Crystal & Symmetry & Case & Theory & Remark & Result \\
\hline
SrWGaO5 & C2/c & (110) surface, 10.3 Å film & HISS & - & ionization potential 2.76 eV \\
gallium aluminum arsenide (Ga₄AlAs₅) & Cm & (010) surface plane, 8.1 Å film & PBEsol+D3(BJ) & - & electron affinity 4.07 eV \\
BaIr2B2 & I4/mmm & neutral C interstitial, 25-atom cell & PBEsol & - & density of states within about 0.4 eV of the Fermi level 0.323 states/eV per atom \\
cubic perovskite SrFeO₃ & Pm3̄m & N incorporated on the O sublattice, 1 in 24 & r2SCAN-L & - & density of states within about 0.4 eV of the Fermi level 0.264 states/eV per atom; spin polarisation near the Fermi level -28.70 %; net spin moment of the cell 28.21 μB; largest spin moment on one atom 2.884 μB \\
NiCo2Se4 & C2/m & - & PBEsol & - & shortest distance between two atoms 2.319 Å \\
intermetallic BaCu₂Al₃ & Cmcm & - & AM05 & - & density of states within about 0.4 eV of the Fermi level 0.293 states/eV per atom \\
magnesium hafnium titanium nitride (Mg₃Hf₂TiN₆) & - & (100) film, about 13 Å thick (on the ordered crystal's own axes) & GW (G₀W₀@r2SCAN) & - & computed smallest direct gap 2.438 eV \\
intermetallic HfMnIr₂ & Fm3̄m & (110) surface plane, 4.4 Å film & v2-sregTM & - & density of states within about 0.2 eV of the Fermi level 0.744 states/eV per atom; spin polarisation near the Fermi level 22.35 %; largest spin moment on one atom 3.853 μB \\
PdAuAgCu & P4mm & Hg substituting for Au, 1 in 8 & PBEsol & - & substitution energy 0.15 eV \\
intermetallic Hf₂CoSn & P2₁/m & (100) surface plane, 10.9 Å film & optB88-vdW & doubtful: it includes the strain energy of another functional's geometry & surface energy 1.43 J/m² \\
cesium indium bromide (CsInBr₂) & C2/c & (001) surface plane, 6.7 Å film & sX-LDA & - & computed smallest direct gap 2.662 eV \\
IrGe4 & P3121 & Zr substituting for Ir, 1 in 6 & r²SCAN & - & density of states within about 0.4 eV of the Fermi level 0.296 states/eV per atom \\
potassium thallium bromide (KTl₂Br₃) & Immm & - & HSE06 & - & computed band gap 3.73 eV \\
hafnium ruthenium silicide (HfRu₂Si₂) & I4/mmm & (100) surface plane, 8.1 Å film & r²SCAN & - & surface energy 2.53 J/m² \\
Cu₃AsSe₄ & P4̄3m & P incorporated on the Se sublattice, 1 in 16 & PBEsol & - & substitution energy 0.50 eV \\
beta-SiC & - & vanadium incorporated on the Si sublattice, 6.25% V & PBEsol+DMFT & - & largest lasting moment of a d shell in the paramagnet 1.065 μB; largest instantaneous moment of a d shell 1.812 μB \\
Pt₃TeS₃Se₂ & P3m1 & O incorporated on the S sublattice (site 1 of 3), 1 in 12 & r2SCAN+D3(BJ) & - & lattice constant a 3.678 Å; lattice constant c 15.25 Å; mean distance from the doped site to its 3 nearest neighbours 2.250 Å; change in volume per atom -1.112 % \\
cesium sodium zinc sulfide (CsNaZnS₂) & - & (001) film, about 8 Å thick (on the ordered crystal's own axes), with Se for the outermost S & HSE06 & - & computed smallest direct gap 2.894 eV \\
francium manganese bromide (FrMnBr₃) & P6₃/mmc & (101̄0) surface plane, 19.8 Å film & PBEsol & not the ground state & net magnetic moment 1.00 μB per atom \\
cadmium zinc sulfide (CdZnS₂) & Pna2₁ & - & r²SCAN & - & volume 22.3 Å³ per atom \\
intermetallic Pt₃AuZn₂ & P4/mmm & (110) surface plane, 6.0 Å film & HSE06 & - & computed band gap 0.00 eV \\
intermetallic RuNi & P3m1 & (112̄0) surface plane, 3.9 Å film & HSEsol & doubtful: it includes the strain energy of another functional's geometry & surface energy 2.40 J/m² \\
In2AlAs3 & P-3m1 & (10-10) surface, 10.2 Å film & r²SCAN & doubtful: it includes the strain energy of another functional's geometry & surface energy 0.58 J/m² \\
intermetallic Fe₂PtPd & P4/mmm & (110) surface plane, 3.8 Å film & r²SCAN & - & work function 4.81 eV \\
barium palladium silicide (BaPdSi₃) & I4mm & Sb incorporated on the Si sublattice (5-fold site), 1 in 15 & PBEsol & - & density of states within about 0.4 eV of the Fermi level 0.327 states/eV per atom \\
tantalum niobium cobalt silicide (TaNb₃Co₂Si₄) & C2 & - & PBEsol & doubtful: it relaxed to a cell whose proportions differ from the given one's by over 8% & longitudinal speed of sound in a polycrystal 7.035 km/s; transverse speed of sound in a polycrystal 4.082 km/s; elastic Debye temperature 561.9 K \\
indium mercury telluride (In₆HgTe₄) & P1̄ & (110) surface plane, 8.1 Å film & r²SCAN & - & computed band gap 0.72 eV \\
Ta₂W₂C₃Si & C2/m & (010) surface plane, 6.1 Å film & HSE06 & doubtful: it includes the strain energy of another functional's geometry & surface energy 2.45 J/m² \\
CsAuF6 & R-3m & (11-20) surface, 12.1 Å film & PBEsol+D3 & - & electron affinity 6.70 eV \\
sodium zirconium vanadium fluoride (NaZr₂VF₁₁) & C2/m & Cl incorporated on the F sublattice (site 4 of 5), 1 in 22 & LDA & doubtful: it includes the strain energy of another functional's geometry & substitution energy 2.47 eV \\
ruthenium aluminum silicide (RuAl₆Si₂) & P6̄2m & - & WC & - & density of states within about 0.2 eV of the Fermi level 0.296 states/eV per atom \\
cadmium tin zinc oxide (CdSnZnO₃) & P2₁/m & - & r2SCAN+D3(BJ) & doubtful & hole mass (harmonic mean over directions) 0.931 m_e \\